Simulation summary

formula; case; functional; remark; result
TiN (100), bare; "reaction [C4H7O]* + Ru(PhEt)(Et-chd) → [C4H7O]Ru(PhEt)* + Et-chd (Ru(PhEt)(Et-chd) = (1-ethyl-1,4-cyclohexadiene)(ethylbenzene)ruthenium) at a full inhibitor layer of butanal (bound by butanal → C4H7O* + ½ H2; 5.6 per nm²), 1.78 nm² periodic slab, gas held at 10 Pa"; transition-state theory on optB88-vdW//r²SCAN+rVV10; "not checked against measurements; from a constrained structure, not a true saddle; its electronic state is in doubt; with estimated vibrations"; "Arrhenius activation energy referenced to the adsorbed state at 250 °C 5.10 eV; log10 of the rate constant from the adsorbed state in s⁻¹ at 250 °C -35.2"
non-crystalline HfO2 with 6.7 surface OH groups per square nanometer; reaction O-H* + Hf(NO3)4 → O-Hf(NO3)3* + HNO3, 1.19 nm² periodic slab, gas held at 10 Pa; transition-state theory on rev-vdW-DF2//r²SCAN+rVV10; "this method missed its lab check on sticking probabilities; a lower, reacted state exists; one patch of a glass that a learned potential made"; "Arrhenius activation energy referenced to the adsorbed state at 250 °C 0.92 eV; log10 of the rate constant from the adsorbed state in s⁻¹ at 250 °C 4.2; lg(k_rev/s⁻¹), T = 250 °C 10.0; log10 of the reactive sticking probability at 250 °C 0.0"